First-principles data

We ran PBEsol ΔSCF on r2SCAN+rVV10 geometries on a Hf atom (in C8H20HfN2; bonded to 2 N, and to 4 O of the surface) of the adsorbed product of the step O-H* + O-Hf(NEt2)3* → (O)2Hf(NEt2)2* + HNEt2 (earlier: Hf(NEt2)4 binds at O-H and loses NEt2 as HNEt2) on hydroxylated m-HfO2(-111) with terminal and bridging OH coverages of 2.3 and 2.3 nm⁻² (coverage 0.76 per nm²) (remark: its lab check passed, but had no case like this; the product may have lower forms; less sure for a transition metal in a compound) and found that its Hf 4f7/2 core-level shift with respect to the substrate line is -0.92 eV.